Calculated properties

HSE06 on r²SCAN geometries predicts that an O atom (bonded to 3 Ga; 2.66 Å from the defect) at interstitial H (charge -1; as H on metal; nearest metals Ga at 1.5 Å, Ga at 3.0 Å, Ga at 3.0 Å, Ga at 3.2 Å and Ga at 3.3 Å) in amorphous ternary oxide containing indium and gallium in a mole ratio of 1 to 5 (remark: such values missed their lab check; a learned potential made the glass; usually not the lowest form at this charge) has an electric quadrupole coupling constant C_Q of the O-17 nucleus of 7.33 MHz.
G0W0@r²SCAN + r²SCAN relaxation energies gives an Au interstitial in trigonal yttrium oxyfluoride (remark: a lower state may be missing; spin-orbit coupling matters here, and is left out; less sure for a partly filled d or f shell; an unsure finite-size correction; the carriers may be the host's own; a charge may not be stable; the host's gap may be too narrow; not converged with the cell's size; not checked against measurements) a (4+/3+) transition level above the valence band of 0.30 eV.
HSE06 ΔSCF on r²SCAN+rVV10 geometries predicts that a surface Zr atom (bonded to 6 O, and to N of the adsorbate; 1.5 Å below the adsorbate-free surface's top heavy atom) beside the adsorbed product of the step O-Hf(NEtMe)3* + H2O → O-Hf(NEtMe)2(OH)* + HNEtMe (earlier: Hf(NEtMe)4 binds at O-H and loses NEtMe as HNEtMe) on hydroxylated m-ZrO2(-111) slab with 4.5 bridge-bonded OH per nm² of surface (areal coverage of 0.75 per square nanometer) (remark: its lab check passed, but had no case like this; its calibration, in a metal, may not carry over; the product may have lower forms; less sure for a transition metal in a compound) has a Zr 3d5/2 binding energy (referenced to the vacuum level of the adsorbate-free surface, calibrated to one measured line) of 186.09 eV.
LC-ωPBE-D3(BJ)/SMD//B3LYP-D4 predicts that the aqueous-phase hydrolysis of the Si-Ge linkage by H3O⁺ in the SiH3-GeH3 cluster representing SiGe (3 additional explicit water molecules, 1 M etchant, direct pathway without adduct formation) (remark: this method missed its lab check; the change with temperature is unreliable; probably too high, as the hydronium must stay beside the bond; ωB97M-V's barriers for Ge and SiGe are far above those from measured etch rates) has a log10(k_Eyring/s⁻¹) per bond at 80 °C with 1 mol/L etchant of -14.0 and a log10(k_Eyring/s⁻¹) per bond at 160 °C with 1 mol/L etchant of -10.7.
rev-vdW-DF2 predicts that the reaction HCOOH* → HCO* + OH* on Ir(211) precovered with 1.6 (MeCp) per nm² (surface cell area 1.82 nm²) (remark: this method missed its lab check on clean surfaces' barriers) has a reaction barrier measured from the adsorbed reactant of 0.45 eV and a reverse activation barrier from the separately adsorbed products of 1.31 eV.
r²SCAN gives Pb replacing Al in ordered Ga0.875Al0.125As [No. 216] (alloy with ordered site occupancies) a Bader charge of the Pb atom in charge state +1 of 0.60 e and a Bader charge of the Pb atom in charge state 0 of 0.58 e.
PBEsol ΔSCF on r²SCAN+rVV10 geometries predicts that a surface Si atom (bonded to 4 O, and to O of the adsorbate; 1.5 Å below the adsorbate-free surface's top heavy atom) beside intact adsorbed O3 on dried amorphous SiO2, with strained, exposed Si and 1.4 free OH per nm² (coverage 0.69 per nm²) (remark: its lab check passed, but had no case like this; one small patch, and a learned potential made the glass; the surface is metastable, as it has a lower form; less sure, as electrons probably drifted into a level that the hole pulls down) has a Si 2p3/2 binding energy (referenced to the vacuum level of the adsorbate-free surface, calibrated to one measured line) of 109.15 eV and a Si 2p3/2 binding energy shift relative to the substrate peak of 0.58 eV.
r²SCAN gives hexagonal InN (P63mc) in which C substitutes for 1.39% of the In (dopant concentration 4.5×10²⁰ cm⁻³) (periodic array of neutral dopants, at the undoped r2SCAN lattice, site symmetry m) (remark: not checked against measurements) a mean nearest-neighbour distance of carbon of 1.817 Å, a shortest C nearest-neighbor distance of 1.403 Å, a maximum nearest-neighbor (NN) distance d_max of C of 3.027 Å, a shift of C away from its nominal lattice site of 0.71 Å, a mean NN distance d_NN of the replaced atom (undoped host) of 2.163 Å and a ⟨Δa/a⟩ expected on full cell relaxation of -0.177 %.